Simulation summary

Hg₂TeCl₃(102̄) surface (space group P2₁/c, monoclinic) was studied in band alignment (HSE06, as a correction to r2SCAN+rVV10), where its limiting barrier from rutile TiO2 by HSE06 equals -0.84 eV, its barrier for holes from rutile TiO2 by HSE06 equals -0.84 eV and its barrier for electrons from rutile TiO2 by HSE06 at the most stable face equals 0.47 eV.
The (100) surface of KNbSBr4 (space group C2) was studied in band alignment (HSE06, as a correction to r2SCAN+rVV10), where its limiting barrier from rutile TiO2 by HSE06 equals -0.77 eV, its barrier for holes from rutile TiO2 by HSE06 equals -0.77 eV and its barrier for electrons from rutile TiO2 by HSE06 at the most stable face equals -0.11 eV.